First-principles data

rev-vdW-DF2 predicts that an adlayer of NH3 on Al/Ir-terminated IrAl(110) (1.02 nm² cell) (remark: at best metastable in rev-vdW-DF2) has a Φ at 7.8 adsorbates per nm² of 2.33 eV and a mean net charge per adsorbate from Bader analysis, coverage 7.8 per nm² of -0.16 e.

r²SCAN with semicore states predicts that an In atom (bonded to 6 O at 2.12 to 2.35 Å) in In2O3 in the amorphous state (defect-free, melt-quenched sample 2) (remark: such values missed their lab check, which had only other elements; a learned potential made the glass; the sign means little, as η is near 1) has a ¹¹⁵In nuclear quadrupole coupling constant (C_Q) of -183 MHz.

r²SCAN on r²SCAN+rVV10 geometries predicts that the reaction Si-O + H2O → Si-OH + H-O of one molecule with one Si-O bond in ZrSiO4 in the amorphous state (local environment of one typical 1.64 Å bond: 4 O around the attacked Si, 1 Si and 2 Zr around the leaving O, whose remaining bonds make 113° and 132° with that bond) (remark: barely checked against measurements; a learned potential made the glass; other bonds change too; probably about 0.2 eV too low, to judge by coupled cluster on molecules; the search is unsure in glasses with a metal; the highest of 3 saddles; the H passes by way of another atom; a higher saddle may lie on the way) has a TS energy (relative to the isolated molecule and bare glass) of 1.32 eV.

r²SCAN+rVV10 gives In_6/H:Si(100)-(2×1), each dimer atom singly H-capped (putative global minimum, unreacted with the surface) (remark: this method missed its lab check; a larger cell may hold a lower, longer shape; rests on an intact structure that is metastable against reacting with the surface) a per-atom dissociation energy of the supported cluster into isolated adatoms of 0.70 eV, an E_(N−1) + E1 − EN (adsorbed clusters and isolated adatom) of 1.51 eV, an Eb/n relative to isolated gas-phase atoms (positive = bound) of 1.80 eV, a fragmentation energy into adsorbed clusters of 4 and 2 atoms of 1.66 eV and a fragmentation energy into adsorbed clusters of 3 and 3 atoms of 1.70 eV.

r²SCAN+rVV10 gives rutile TiO2 with 2 Ti replaced by Al and 1 oxygen vacancy in a supercell of 16 formula units (lowest arrangement found, (101) film at 0% biaxial strain, space group Fmm2, the ideal rutile cell's axes) (remark: not checked against measurements; functionals give different space groups; for one orientation of the dopants) a lattice parameter a of 4.569 angstrom, a unit-cell edge length b of 4.568 angstrom, a unit-cell edge length c of 2.941 angstrom, a volume per f.u. of 30.68 Å^3 and a maximum deviation of the cell angles from 90° of 1.1 degrees.

HSE06 ΔSCF on r²SCAN+rVV10 geometries gives a Hf atom (in C8H21HfN2O2; bonded to O and 2 N, and to 2 O of the surface) of the adsorbed product of the step O-Hf(NEtMe)3* + glycol → O-Hf(NEtMe)2(OCH2CH2OH)* + HNEtMe (earlier: Hf(NEtMe)4 binds at O-H and loses NEtMe as HNEtMe) on (101) face of alpha-cristobalite SiO2 carrying 4.9 hydroxyls per square nanometre as single silanols (θ = 0.61 nm⁻²) (remark: its lab check passed, but had no case like this; its calibration, in a metal, may not carry over; the product may have lower forms; less sure for a transition metal in a compound) a BE(Hf 4f7/2) relative to E_vac of the surface prior to adsorption (single-line experimental calibration) of 21.41 eV.

scalar-relativistic r²SCAN predicts that the isolated neutral H–Cr diatomic system (lowest state identified, negative values mean the chromium end is negative) has an electric dipole moment at an internuclear distance of 0.05 Å of 0.35 D, an electric dipole moment at an internuclear distance of 0.07 Å of 0.45 D, an electric dipole moment at an internuclear distance of 0.1 Å of 0.35 D, an electric dipole moment at an internuclear distance of 0.125 Å of 0.23 D, an electric dipole moment at an internuclear distance of 0.15 Å of 0.24 D and an electric dipole moment at an internuclear distance of 0.2 Å of 0.22 D.

CCSD(T)//ωB97X-D3(BJ) predicts that the polar dissociation of an isolated WO2F2 molecule to WOF2⁺ and O⁻ by electron impact (remark: not checked against measurements) has a thermochemical threshold at 0 K of 14.91 eV.

PBEsol ΔSCF on r²SCAN+rVV10 geometries gives a surface Al atom (bonded to 3 N, and to P of the adsorbate; level with the adsorbate-free surface's top heavy atom) beside intact adsorbed PH3 on AlN(10-10) (clean surface) (θ = 1.08 nm⁻²) (remark: its lab check passed, but had no case like this) an Al 2p3/2 chemical shift referenced to the substrate's own Al 2p3/2 line of 0.39 eV.

DLPNO-CCSD(T)/CBS//B3LYP-D4 plus ωB97M-V/SMD solvation gives Si–F hydrolysis of Si(OH)3-F (aqueous, HF-assisted) (3 additional explicit water molecules, 1 M etchant, associative mechanism) (remark: this method missed its lab check; the change with temperature is unreliable) a log₁₀(k_TST/s⁻¹) per bond (80 °C, [etchant] = 1 M) of -2.0.

ωB97M(2)//PBE0-D3(BJ) predicts that the gas-phase reaction BMe2(NHEt) → BHMe2 + HN=CHMe (remark: not checked against measurements) has a ΔH_rxn at 298 K of 227.1 kJ mol⁻¹.

transition-state theory on rev-vdW-DF2//r²SCAN+rVV10 gives the reaction C6H6N* + H2O → aniline + OH* at a full inhibitor layer of aniline (bound by aniline → C6H6N* + ½ H2; 2.0 per nm²) on clean W(110) (1.48 nm² surface unit cell, gas-phase pressure of 10 Pa) (remark: r2SCAN+rVV10 missed its lab check on layers' densities and losses) an Arrhenius activation energy for desorption of the gaseous product at 250 °C of 2.49 eV and a log10 k in s⁻¹ for the product desorption step at 250 °C of -3.9.

r²SCAN+rVV10 gives polar orthorhombic (Pca21) ZrO2 with Y on 3.12% of the cation sites and V on 3.12% of the cation sites (stress-free, one quasi-random Zr30YVO64 cell) a Born effective charge Z* of Y (average) of 4.07 e, a Born effective charge Z* of Zr (average) of 5.39 e, a Born effective charge Z* of V (average) of 5.69 e and a Born effective charge Z* of O (average) of -2.68 e.

r²SCAN with HSE06 band edges predicts that N on O's site in MgO (Fm-3m) (remark: this method missed its lab check on levels) has a zero-phonon line for electron capture in charge state 0 of 3.91 eV, a relaxation energy E_rel (electron capture, initial charge 0) of 1.15 eV, an average vibrational quantum for electron capture by a centre of charge 0 of 72 meV, a lower limit on the Huang–Rhys factor for electron capture by a center of charge 0 of 16.1, a classical ΔEb for nonradiative electron capture at charge 0 of 1.65 eV and a spectral width of the emission at room temperature (e⁻ capture, initial q = 0) of 0.72 eV.

r2SCAN predicts that S at the coincidence interface of Mo(110) with Ru(0001) (one solute atom per 1.05 nm², matched at 15:16 surface cells, rotated by 24.7°, Ru strained by 3% and 0.9%) (remark: this method missed its lab check; an idealized interface, with no sites tried inside the Ru) has an effect of solute on work of separation, per solute atom, Rice-Wang (positive = cohesion-enhancing, negative = embrittling), Ru-side fracture surface carrying the solute of -2.92 eV and a segregation-induced change in ideal work of fracture per unit area, solute ending up on the Ru fracture surface of -0.44 J/m2.

RPBE//PBE0-D3(BJ) gives the gas-phase reaction Sc(Me-amd)3 → Sc(CH3NC(CH2)NCH3)(Me-amd) + HMe-amd (HMe-amd: N,N'-dimethylacetamidine, Me-amd: N,N'-dimethylacetamidinate) (remark: the same calculation in ωB97M-V missed its lab check on main-group barriers; the saddle lies below the separated products) a ΔH‡(298 K), single step of 174.9 kJ mol⁻¹.